Relaxed structures from a DFT study of the reaction NH3 → NH2* + H* (dissociative adsorption) on bare RuO2(110)

They can include metastable forms and reference structures, such as a clean host or a free molecule. Learned potentials proposed many of the starting structures, and made any amorphous part.

A slab (H3NO72Ru36, net moment 10.1 μB), relaxed in r2SCAN+rVV10 with the first 36 atoms held:
112
Lattice="11.253 0 0 -4.1649 10.4539 0 0 0 22.5" pbc="T T F"
O 0 0 6
O 8.683 1.742 6
O 6.114 3.484 6
O 3.544 5.227 6
O 0.975 6.969 6
O -1.594 8.711 6
O 2.367 0.725 7.229
Ru 4.341 0.871 7.229
Ru 9.967 0.871 7.229
O 6.316 1.017 7.229
O -0.202 2.467 7.229
Ru 1.772 2.613 7.229
Ru 7.398 2.613 7.229
O 3.746 2.759 7.229
O 8.481 4.21 7.229
Ru -0.797 4.356 7.229
Ru 4.829 4.356 7.229
O 1.177 4.501 7.229
O 5.911 5.952 7.229
Ru 2.26 6.098 7.229
Ru 7.886 6.098 7.229
O -1.392 6.244 7.229
O 3.342 7.694 7.229
Ru -0.31 7.84 7.229
Ru 5.316 7.84 7.229
O 7.29 7.986 7.229
O 0.773 9.436 7.229
Ru -2.879 9.582 7.229
Ru 2.747 9.582 7.229
O 4.721 9.728 7.229
O 0 0 8.457
O 8.683 1.742 8.457
O 6.114 3.484 8.457
O 3.544 5.227 8.457
O 0.975 6.969 8.457
O -1.594 8.711 8.457
O 4.339 0.871 9.1
O 1.771 2.612 9.102
O -0.797 4.353 9.1
O 7.884 6.097 9.103
O 5.315 7.839 9.1
O 2.747 9.581 9.103
Ru 5.625 0 10.319
Ru 3.056 1.741 10.327
Ru 0.487 3.483 10.327
Ru -2.082 5.225 10.319
Ru 6.589 6.976 10.332
Ru 4.043 8.703 10.332
Ru 0 -0.001 10.418
O 1.974 0.144 10.382
O 6.708 1.596 10.377
Ru 8.682 1.74 10.417
O -0.596 1.887 10.383
O 4.139 3.337 10.381
Ru 6.113 3.484 10.416
O 8.088 3.629 10.38
O 1.568 5.08 10.381
Ru 3.543 5.225 10.42
O 5.516 5.373 10.382
O -1 6.822 10.377
Ru 0.974 6.968 10.416
O 2.95 7.112 10.382
O 7.682 8.566 10.378
Ru -1.596 8.71 10.417
O 0.378 8.856 10.38
O 5.115 10.306 10.378
O 7.883 6.101 11.548
O 2.751 9.581 11.548
O 4.34 0.871 11.567
O 1.772 2.612 11.567
O -0.797 4.354 11.567
O 5.319 7.845 11.585
O 8.68 1.739 12.346
O 6.111 3.477 12.344
O 3.541 5.222 12.348
O 0.968 6.964 12.345
O -1.596 8.707 12.345
O 7.085 10.449 12.346
Ru 4.334 0.871 13.419
Ru 1.77 2.61 13.419
Ru -0.794 4.348 13.419
Ru 7.893 6.088 13.396
Ru 2.735 9.585 13.396
Ru 5.313 7.835 13.499
O 2.372 0.741 13.618
O 6.297 0.997 13.615
O -0.188 2.477 13.618
O 3.729 2.743 13.624
O 8.496 4.222 13.609
O 1.168 4.479 13.624
O 5.94 5.953 13.587
O -1.404 6.219 13.615
O 3.333 7.721 13.587
O 7.29 7.951 13.606
O 0.779 9.455 13.609
O 4.689 9.715 13.605
Ru 9.96 0.863 13.66
Ru 7.397 2.609 13.666
Ru 4.836 4.354 13.657
Ru 2.256 6.104 13.657
Ru -0.313 7.837 13.666
Ru -2.884 9.572 13.661
O 8.68 1.738 14.782
O 6.117 3.485 14.784
O 3.569 5.263 14.786
O 0.973 6.972 14.784
O -1.597 8.706 14.784
O 7.068 10.423 14.784
N 5.252 7.745 15.632
H 4.687 6.928 15.87
H 6.18 7.645 16.03
H 4.833 8.578 16.031

A slab (H3NO72Ru36, net moment 10.1 μB), relaxed in r2SCAN+rVV10 with the first 36 atoms held:
112
Lattice="11.253 0 0 -4.1649 10.4539 0 0 0 22.5" pbc="T T F"
O 0 0 6
O 8.683 1.742 6
O 6.114 3.484 6
O 3.544 5.227 6
O 0.975 6.969 6
O -1.594 8.711 6
O 2.367 0.725 7.229
Ru 4.341 0.871 7.229
Ru 9.968 0.871 7.229
O 6.316 1.017 7.229
O -0.202 2.468 7.229
Ru 1.772 2.613 7.229
Ru 7.398 2.613 7.229
O 3.746 2.759 7.229
O 8.481 4.21 7.229
Ru -0.797 4.356 7.229
Ru 4.829 4.356 7.229
O 1.177 4.501 7.229
O 5.911 5.952 7.229
Ru 2.26 6.098 7.229
Ru 7.886 6.098 7.229
O -1.392 6.244 7.229
O 3.342 7.694 7.229
Ru -0.31 7.84 7.229
Ru 5.316 7.84 7.229
O 7.29 7.986 7.229
O 0.773 9.436 7.229
Ru -2.879 9.582 7.229
Ru 2.747 9.582 7.229
O 4.721 9.728 7.229
O 0 0 8.457
O 8.683 1.742 8.457
O 6.114 3.484 8.457
O 3.544 5.227 8.457
O 0.975 6.969 8.457
O -1.594 8.711 8.457
O 4.341 0.87 9.102
O 1.773 2.611 9.101
O -0.799 4.355 9.104
O 7.885 6.097 9.101
O 5.316 7.838 9.104
O 2.745 9.583 9.101
Ru 3.056 1.741 10.327
Ru 0.488 3.483 10.32
Ru 9.158 5.234 10.332
Ru 6.612 6.96 10.332
Ru 4.03 8.711 10.32
Ru 1.461 10.453 10.327
O 1.974 0.145 10.382
O 6.709 1.595 10.381
Ru 8.683 1.742 10.417
O -0.596 1.887 10.38
O 4.138 3.338 10.38
Ru 6.112 3.482 10.419
O 8.086 3.63 10.382
O 1.57 5.08 10.377
Ru 3.544 5.226 10.417
O 5.52 5.37 10.382
O -1.001 6.824 10.378
Ru 0.974 6.968 10.417
O 2.948 7.114 10.38
O 7.685 8.564 10.378
Ru -1.595 8.711 10.419
O 0.379 8.856 10.383
O 5.113 10.308 10.377
Ru 7.087 10.452 10.417
O -0.8 4.359 11.548
O 5.32 7.839 11.548
O 4.341 0.87 11.567
O 1.773 2.612 11.567
O 7.889 6.102 11.585
O 2.745 9.583 11.567
O 8.681 1.735 12.346
O 6.111 3.48 12.347
O 3.538 5.222 12.345
O 0.973 6.965 12.345
O -1.598 8.707 12.347
O 7.086 10.451 12.345
Ru 4.34 0.868 13.419
Ru 1.776 2.607 13.42
Ru -0.791 4.346 13.397
Ru 5.305 7.843 13.397
Ru 2.739 9.584 13.42
Ru 7.883 6.094 13.499
O 2.381 0.736 13.618
O 6.298 1.001 13.623
O -0.187 2.48 13.609
O 3.739 2.736 13.624
O 8.509 4.212 13.587
O 1.165 4.477 13.615
O 5.903 5.979 13.587
O -1.392 6.209 13.605
O 3.348 7.713 13.609
O 7.258 7.974 13.605
O 0.777 9.453 13.618
O 4.703 9.708 13.615
Ru 9.968 0.867 13.666
Ru 7.405 2.613 13.657
Ru 4.826 4.361 13.657
Ru 2.256 6.096 13.666
Ru -0.313 7.829 13.66
Ru -2.888 9.575 13.66
O 8.686 1.741 14.781
O 6.138 3.521 14.788
O 3.543 5.229 14.782
O 0.973 6.965 14.786
O -1.616 8.68 14.782
O 7.085 10.45 14.786
N 7.825 6.009 15.632
H 7.269 5.189 15.876
H 8.756 5.92 16.029
H 7.399 6.841 16.029

A slab (H3NO72Ru36, net moment 9.5 μB), relaxed in r2SCAN+rVV10 with the first 36 atoms held:
112
Lattice="11.253 0 0 -4.1649 10.4539 0 0 0 22.5" pbc="T T F"
O 0 0 6
O 8.683 1.742 6
O 6.114 3.484 6
O 3.544 5.227 6
O 0.975 6.969 6
O -1.594 8.711 6
O 2.367 0.725 7.229
Ru 4.341 0.871 7.229
Ru 9.968 0.871 7.229
O 6.316 1.017 7.229
O -0.202 2.468 7.229
Ru 1.772 2.613 7.229
Ru 7.398 2.613 7.229
O 3.746 2.759 7.229
O 8.481 4.21 7.229
Ru -0.797 4.356 7.229
Ru 4.829 4.356 7.229
O 1.177 4.501 7.229
O 5.911 5.952 7.229
Ru 2.26 6.098 7.229
Ru 7.886 6.098 7.229
O -1.392 6.244 7.229
O 3.342 7.694 7.229
Ru -0.31 7.84 7.229
Ru 5.316 7.84 7.229
O 7.29 7.986 7.229
O 0.773 9.436 7.229
Ru -2.879 9.582 7.229
Ru 2.747 9.582 7.229
O 4.721 9.728 7.229
O 0 0 8.457
O 8.683 1.742 8.457
O 6.114 3.484 8.457
O 3.544 5.227 8.457
O 0.975 6.969 8.457
O -1.594 8.711 8.457
O 4.344 0.878 9.103
O 1.776 2.619 9.101
O -0.792 4.361 9.103
O 7.885 6.1 9.1
O 5.316 7.84 9.102
O 2.749 9.583 9.101
Ru 5.628 0.002 10.319
Ru 3.04 1.758 10.339
Ru 0.509 3.474 10.339
Ru -2.081 5.228 10.319
Ru 6.601 6.969 10.328
Ru 4.032 8.712 10.328
Ru 0.002 0.002 10.415
O 1.973 0.152 10.369
O 6.715 1.596 10.384
Ru 8.691 1.742 10.413
O -0.589 1.889 10.369
O 4.14 3.343 10.391
Ru 6.118 3.485 10.414
O 8.093 3.63 10.374
O 1.573 5.083 10.391
Ru 3.547 5.231 10.429
O 5.523 5.373 10.383
O -1.002 6.829 10.383
Ru 0.974 6.973 10.414
O 2.948 7.119 10.383
O 7.682 8.567 10.379
Ru -1.597 8.718 10.413
O 0.378 8.861 10.374
O 5.116 10.307 10.38
O 4.338 0.875 11.546
O -0.792 4.353 11.546
O 1.768 2.608 11.601
O 7.884 6.098 11.57
O 5.317 7.841 11.57
O 2.747 9.581 11.57
O 0.013 0.018 12.342
O 8.714 1.746 12.339
O 6.147 3.483 12.348
O 3.559 5.249 12.349
O 0.961 7 12.348
O -1.603 8.741 12.339
Ru 4.359 0.883 13.392
Ru -0.793 4.376 13.392
Ru 7.885 6.111 13.423
Ru 5.323 7.85 13.422
Ru 2.759 9.586 13.423
O 3.782 2.753 13.544
O 1.159 4.532 13.544
O 2.413 0.758 13.631
O 6.322 1 13.601
O -0.189 2.522 13.631
Ru 1.794 2.645 13.589
O 8.508 4.238 13.622
Ru 4.864 4.34 13.601
O 5.915 5.972 13.628
Ru 2.232 6.124 13.601
O -1.41 6.243 13.602
O 3.359 7.705 13.628
O 7.278 7.981 13.624
O 0.789 9.473 13.622
O 4.722 9.715 13.624
Ru 9.99 0.891 13.671
Ru 7.434 2.607 13.675
Ru -0.329 7.871 13.676
Ru -2.869 9.61 13.672
O 0.016 0.023 14.8
O 8.705 1.732 14.804
O 6.161 3.459 14.754
O 0.933 7.004 14.754
O -1.612 8.727 14.805
O 3.497 5.157 14.895
H 3.017 4.449 15.389
N 1.899 2.8 15.541
H 2.407 2.077 16.04
H 1.04 3.004 16.04
